Ge, complex formed by the O interstitial and a substitutional Ga atom (O_i–Ga_Ge), at the measured lattice, charge -1, atom: Ge with 1 O at 1.81 Å, 1 Ga at 2.41 Å and 2 Ge at 2.42 Å, 1.8 Å from the defect / r²SCAN / ground-state q_Bader(Ge) 0.46 e / Bader charge difference Δq of Ge (defective minus pristine crystal) 0.46 e
Ge interstitial in amorphous SiOCN with an H content of 11%, q = 0, mean over supercells / r²SCAN (remark: the glass is a bond-switching model) / Q_Bader(Ge) at the initial minimum of the migration path 0.86 e / total magnetization at the starting point of the migration path 0.0 Bohr magnetons / Ge nearest-neighbor distance before migration 1.72 Å / distortion energy of the amorphous matrix in the initial state of migration 4.27 eV
monoclinic ZrO2 [P21/c], complex formed by Sr substituting for Zr and Ge substituting for Zr (Sr_Zr–Ge_Zr), charge -2, atom: Ge with 6 O at 1.81 to 2.07 Å, part of the defect / r²SCAN / ground-state q_Bader(Ge) 2.49 e
RhAl [Pm-3m], Ge diffusion via vacancies, substitutional on the Rh site, paired with V_Rh / r²SCAN / QTAIM charge of Ge in the ground-state configuration -1.43 e / magnetic moment of Ge in the lowest-energy state 0 Bohr magnetons / ground-state relaxation volume 1.7 Å³ / d_min(Ge-Al) in the lowest-energy configuration 2.62 Å / d_min(Ge-Rh) in the lowest-energy configuration 2.95 Å
Si [Fd-3m], cleavage along a (111) plane doped with Ge at Si sites, Ge in the uncleaved crystal, Ge areal density 7.8 nm⁻², i.e. 1 per 2D primitive cell, uncharged cell, interlayer spacing 2.36 Å at the cut / r²SCAN / q_Bader(Ge) -0.41 e / shortest Ge-Si interatomic distance 2.371 Å / dilation normal to the plane of the sheet 0.08 Å
RuTi [Pm-3m], Ge diffusion via vacancies, substitutional on the Ru site, paired with V_Ru / r²SCAN / Bader charge on Ge at the saddle point -1.17 e / local magnetic moment on Ge in the transition state 0 Bohr magnetons / relaxation volume at the saddle point 3.4 Å³ / nearest germanium-titanium distance at the transition state 2.68 Å / nearest germanium-ruthenium distance at the transition state 2.98 Å
WC [P-6m2], Ge migration by the interstitial mechanism / r²SCAN / Bader charge on Ge at the saddle point 0.14 e / local magnetic moment on Ge in the transition state 0 Bohr magnetons / relaxation volume at the saddle point 16.5 Å³ / nearest germanium-carbon distance at the transition state 2.09 Å / nearest germanium-tungsten distance at the transition state 2.27 Å
Ge interstitial in a-Ta40W35Si25, initially placed in the largest voids and relaxed, averaged over sites / r²SCAN (remark: a learned potential made the glass) / Bader effective charge of Ge at its stable site, positive for electron loss -0.83 e / atoms-in-molecules (AIM) volume of Ge at its stable site 16.7 Å³ / μ(Ge) at the equilibrium site 0 Bohr magnetons / shortest interatomic distance from Ge after relaxation 2.45 Å